MgV₆O₁₅ [Cm, no. 8] | DFT (r2SCAN) | Js: 0.087 T | spin polarization at the Fermi level: 95 %
NpBr₂F [R3m, no. 160] | r²SCAN+rVV10 | Js: 0.45 T